Calculated properties

formula  symmetry  functional  result
K3BiZn2O6  C2/m  r2SCAN shifted to the HSE06 gap  index of refraction at 589 nm for light polarized perpendicular to the ab-plane 1.91; refractive index along the b axis at 589 nm 2.03; refractive index along the a axis at 589 nm 2.03
Ag2BaS2  P-3m1, trigonal  r2SCAN shifted to the HSE06 gap  ordinary index no at 589 nm (E ⊥ c) 2.75; refractive index n in the crystallographic c direction at λ = 589 nm 2.77
FrTlTe2  I4/mcm  r2SCAN shifted to the HSE06 gap + spin-orbit coupling  ordinary index no at 589 nm (E ⊥ c) 2.93; refractive index n in the crystallographic c direction at λ = 589 nm 3.82
Ba3N6Re2Sr  P-3m1, trigonal  r2SCAN shifted to the HSE06 gap  ordinary index no at 589 nm (E ⊥ c) 2.38; refractive index n in the crystallographic c direction at λ = 589 nm 2.31